[RPBE on r2SCAN+rVV10 geometries] tetragonal P4mm PbZr₀.₅Ti₀.₅O₃(001) slab between two TiN(001) contacts held at the same potential, 17 cation planes thick, ending in (Zr,Ti)O2, ordered alloy, rock-salt TiN strained to fit the film, abrupt single-domain model (remark: not checked against measurements; the electrode is strained by up to 5.5%; carriers spilled into the film in r2SCAN+rVV10, so barriers and fields reflect a pinned band edge, not the interface): out-of-plane electric field in the film (negative if it opposes the polarization) = -1.6 MV/cm
[r2SCAN+rVV10] short-circuited Mo(110)/HfO₂(001)/Mo(110) capacitor with a polar Pca2_1 film, 8 cation planes thick, bcc Mo strained to fit the film, abrupt single-domain model, polarization counted from cubic fluorite, with 1/2 N added for each outermost cation at its top interface, polarized away from the top interface (remark: not checked against measurements): out-of-plane electric field in the film (negative if it opposes the polarization) = 2.4 MV/cm
[r2SCAN+rVV10] a shorted capacitor of wurtzite Al0.86B0.14N (0001) between W(111) electrodes, 8 cation planes thick, ordered alloy with zigzag chains of the rarer cation, bcc W strained to fit the film, abrupt single-domain model (remark: not checked against measurements): out-of-plane electric field in the film (negative if it opposes the polarization) = -4.3 MV/cm
[TASK on r2SCAN+rVV10 geometries] short-circuited W(110)/Hf₀.₅Zr₀.₅O₂(001)/W(110) capacitor with a polar Pca2_1 film, sharp-interface monodomain model, 8 cation planes, ordered alloy supercell, W (bcc, Im-3m) strained to the film's in-plane cell, cubic fluorite reference for P (remark: not checked against measurements): out-of-plane electric field in the film (negative if it opposes the polarization) = 2.9 MV/cm
[TASK on r2SCAN+rVV10 geometries] TiN/o-Hf₀.₅Zr₀.₅O₂/TiN stack in short circuit ((001)-oriented Pca2_1 film, Ti-terminated (111) electrodes), ordered alloy, 8 cation layers thick, TiN (NaCl structure) strained to the film's in-plane lattice, single-domain state, abrupt interfaces, polarization zero at cubic fluorite (remark: not checked against measurements; the film became distorted at an interface): out-of-plane electric field in the film (negative if it opposes the polarization) = -3.7 MV/cm
[PBEsol on r2SCAN+rVV10 geometries] TaC/o-Hf₀.₅Zr₀.₅O₂/TaC stack in short circuit ((001)-oriented Pca2_1 film, C-terminated (111) electrodes), 8 cation planes thick, ordered alloy, rock-salt TaC strained to fit the film, single domain, polarization counted from cubic fluorite (remark: not checked against measurements; an electrode reconstructed; an interface reacted): out-of-plane electric field in the film (negative if it opposes the polarization) = 3.1 MV/cm
[r2SCAN+rVV10] a shorted capacitor of polar (Pca21) Hf0.5Zr0.5O2 (001) between Mo(110) electrodes, 8 cation planes thick, ordered alloy, bcc Mo strained to fit the film, abrupt single-domain model, polarization counted from cubic fluorite (remark: not checked against measurements): out-of-plane electric field in the film (negative if it opposes the polarization) = -0.4 MV/cm
[LDA on r2SCAN+rVV10 geometries] a shorted capacitor of tetragonal (P4mm) KNbO3 (001) between Rh-ended RhAl(001) electrodes, 16 cation planes thick, ending in NbO2 below and KO above, CsCl-type RhAl strained to fit the film, abrupt single-domain model, polarized toward the top interface, reached by spontaneous reversal from the opposite polarity (remark: not checked against measurements; the electrode is strained by up to 5.6%; sensitive to the k-mesh; carriers spilled into the film in r2SCAN+rVV10, so barriers and fields reflect a pinned band edge, not the interface): out-of-plane electric field in the film (negative if it opposes the polarization) = -0.5 MV/cm
[r2SCAN+rVV10] a shorted capacitor of polar (Pca21) Hf0.5Zr0.5O2 (111) between Ru(0001) electrodes, 6 cation planes thick, ordered alloy, hcp Ru strained to fit the film, abrupt single-domain model, polarization counted from cubic fluorite, with In in place of all the outermost cations and 1/2 O removed for each outermost cation at its top interface, polarized toward the top interface (remark: not checked against measurements): out-of-plane electric field in the film (negative if it opposes the polarization) = 6.9 MV/cm
[RPBE on r2SCAN+rVV10 geometries] a shorted capacitor of wurtzite Al0.67Sc0.33N (0001) between Pt(111) electrodes, 8 cation planes thick, ordered alloy with zigzag chains of the rarer cation, fcc Pt strained to fit the film, single domain, with 1/3 F added for each outermost cation at its top interface, polarized away from the top interface (remark: not checked against measurements; an interface reacted): out-of-plane electric field in the film (negative if it opposes the polarization) = 0.6 MV/cm
[r2SCAN+rVV10] VN/o-ZrO₂/VN stack in short circuit ((001)-oriented Pca2_1 film, N-terminated (111) electrodes), monodomain film of 8 cation layers, rocksalt VN electrodes strained to the film lattice, sharp interfaces, P relative to cubic fluorite (remark: not checked against measurements; the electrode is strained by up to 5.0%; an electrode reconstructed): out-of-plane electric field in the film (negative if it opposes the polarization) = 4.9 MV/cm
[TASK on r2SCAN+rVV10 geometries] a shorted capacitor of wurtzite Al0.67Sc0.33N (0001) between Mo(110) electrodes, 8 cation planes thick, ordered alloy with zigzag chains of the rarer cation, bcc Mo strained to fit the film, abrupt single-domain model, with Hf in place of all the outermost cations at its top interface, polarized toward the top interface (remark: not checked against measurements): out-of-plane electric field in the film (negative if it opposes the polarization) = 1.1 MV/cm
[PBEsol on r2SCAN+rVV10 geometries] short-circuited Cu(110)/Hf₀.₅Zr₀.₅O₂(001)/Cu(110) capacitor with a polar Pca2_1 film, 8 cation layers, ordered cation arrangement, fcc copper pseudomorphic to the film, single ferroelectric domain, abrupt junctions, P relative to centrosymmetric cubic fluorite (remark: not checked against measurements): out-of-plane electric field in the film (negative if it opposes the polarization) = 2.5 MV/cm
[RPBE on r2SCAN+rVV10 geometries] short-circuited Ir(111)/Hf₀.₅Zr₀.₅O₂(111)/Ir(111) capacitor with the film in the ferroelectric Pca2_1 phase, 6 cation planes thick, ordered alloy, fcc Ir strained to fit the film, abrupt single-domain model, polarization counted from cubic fluorite, with 1 O removed for each outermost cation at its top interface, polarized toward the top interface (remark: not checked against measurements): out-of-plane electric field in the film (negative if it opposes the polarization) = -3.8 MV/cm
[PBEsol on r2SCAN+rVV10 geometries] short-circuited W(110)/ZrO₂(001)/W(110) capacitor with a polar Pca2_1 film, 8 cation planes thick, bcc W strained to fit the film, abrupt single-domain model, polarization counted from cubic fluorite, with 1/2 O removed and 1/2 N added for each outermost cation at its top interface, polarized away from the top interface (remark: not checked against measurements): out-of-plane electric field in the film (negative if it opposes the polarization) = 2.3 MV/cm